Compound; Space group; Theory; Bandwidth of hyperbolic dispersion [eV]; CIELAB chroma; L*; Colour coordinate a*; b* (yellowness/blueness); Smallest principal value of ħω_p [eV]
Cd1 Rh1 Sr2; P2_1/m; r²SCAN; 0.00; 1; 78; 0.00; -1; 2.45